Computed values

[RPBE//rev-vdW-DF2] an adlayer of EtCp on Al-terminated NiAl(100), 1.49 nm² cell (remark: not checked against measurements): mean formation energy per adsorbate (0.7 per nm², against CH4(g) and H2(g)) = 6.81 eV, mean formation energy per adsorbate (1.3 per nm², against CH4(g) and H2(g)) = 6.86 eV, mean formation energy per adsorbate (2.0 per nm², against CH4(g) and H2(g)) = 7.00 eV, mean formation energy per adsorbate (2.7 per nm², against CH4(g) and H2(g)) = 7.25 eV, mean formation energy per adsorbate (3.3 per nm², against CH4(g) and H2(g)) = 7.78 eV, mean formation energy per adsorbate (4.0 per nm², against CH4(g) and H2(g)) = 8.21 eV